Simulation summary

| Formula | Symmetry | Case | Method | Remark | Result | measured |
|---|---|---|---|---|---|---|
| Cs$_{2}$SeCl$_{4}$Br$_{2}$ | I4/mmm | - | WC | - | mean atomic volume 31.0 Å^3/atom | - |
| alpha-GaAgO$_{2}$ | R$\bar{3}$m | - | DFT-PBEsol | - | minimum optical phonon frequency ω$_{min}$ at the Γ point (imaginary modes negative) 84.14 cm-1; average κ$_{L}$ at 300 K 24.02 W/(m·K); basal-plane (⊥ c) lattice thermal conductivity at T = 300 K 20.24 W/(m·K); κ$_{L}$,c(300 K) 31.57 W/(m·K); isotopically pure lattice thermal conductivity κ$_{pure}$ at 300 K, averaged over x, y and z 24.35 W/(m·K) | - |
| Fe$_{3}$Pt | R$\bar{3}$m | - | DFT (LDA) | - | net magnetization 2.06 μB/atom | Fe3Pt (Cu3Au (L1_2) type, ordered, Pm-3m): saturation moment per atom 2.2 μB (extrapolated to 0 K, magnetization) |
| GaCd$_{2}$LiO$_{4}$ | I$\bar{4}$2m | in the unit cell of LiZn$_{2}$GaO$_{4}$ | hybrid DFT (HSE06) | without LO-TO splitting | highest-frequency Γ mode without LO–TO splitting 726 cm-1 | - |